DFT results

BEEF-vdW on rescaled rev-vdW-DF2 geometries run on Mg substituting for one Co atom in the top layer of Co/Si-terminated CoSi2(110), Mg relaxes off the site (remark: the same calculation in rev-vdW-DF2 missed its lab check on pure metals) finished: energy to replace one cobalt atom with magnesium, using solid magnesium and ferromagnetic solid cobalt as reservoirs = 0.64 eV, segregation energy ΔE_seg referenced to a like site 3.8 Å beneath the surface (negative values favour this site) = -2.48 eV
r2SCAN meta-GGA run on cubic Ta (space group Im-3m), migration of the P interstitial, at the highest saddle for diffusion in three dimensions, P next to 8 Ta finished: Bader charge on P = -1.56 e, QTAIM atomic basin volume of P = 16.6 Å3
PBEsol on r2SCAN geometries run on cubic Mo3Al (space group Pm-3n), vacancy-mediated migration of Bi, on Mo's site, paired with a vacancy of Mo (remark: the same calculation in r2SCAN missed its lab check; an upper bound) finished: extrinsic diffusion activation energy (fixed vacancy concentration) = 2.10 eV
r2SCAN-D4//ωB97X-D3(BJ) run on gas-phase proton-transfer reaction AlH(CH3)Cl + HCl → AlHCl2 + CH4 (remark: the same calculation in ωB97M-V missed its lab check on activation energies) finished: 298 K activation enthalpy for the singlet channel measured from the separated-reactant asymptote = -12.7 kJ mol⁻¹
DD-PBE0 on HSE06 geometries run on α-Al2O3 (space group R-3c), C on O's site next to Mg on Al's site, charge -1, spin 1, about C1 symmetry finished: sum of Al atomic spin populations = 0.14 electrons, sum of C atomic spin populations = 1.49 electrons, sum of Mg atomic spin populations = 0.06 electrons, sum of O atomic spin populations = 0.32 electrons
r2SCAN+rVV10 run on pristine Rh(111), surface Rh atom (bonded to 9 Rh, and to I of the adsorbate; 0.1 Å above the adsorbate-free surface's top heavy atom; one of 7 alike) beside intact adsorbed TiI4, coverage 1.01 per nm² (remark: partly dissociated, with a bond stretched by over 18%; at best metastable, as a reacted form is lower) finished: shortest Rh–Rh bond = 2.63 Å, maximum Rh–Rh bond length = 2.73 Å, bond length between surface Rh and adsorbate I = 2.79 Å
DD-r2SCAN run on m-HfO2, vacancy–S complex (V_O–S_O), on the O site with 3 Hf neighbours at a mean 2.08 Å and the O site with 3 Hf neighbours at a mean 2.08 Å, net spin 0 μB at charge +2 and 1 μB at charge +1, in a metastable form at charge +1 (remark: it has rearranged away from the named sites) finished: transition level ε(+2/+1) measured from the VBM = 4.81 eV, transition level ε(+2/+1) measured down from the CBM = 1.77 eV
optB86b-vdW on r2SCAN geometries run on MoN (space group Pnma), Pd migration by the vacancy mechanism, on Mo's site, paired with a vacancy of Mo, axes b < c < a (remark: the same calculation in r2SCAN missed its lab check; the perfect host can distort, which makes this less sure; a structure wasn't relaxed in its final electronic state) finished: extrinsic diffusion activation energy (fixed vacancy concentration) = 2.54 eV